crystal	space group	theory	calculated largest eigenvalue gap in the neighborhood of the Fermi level [eV]	calculated E_LUMO − E_HOMO [eV]
sodium orthostannate	P-1	DFT (PBEsol)	2.152	2.152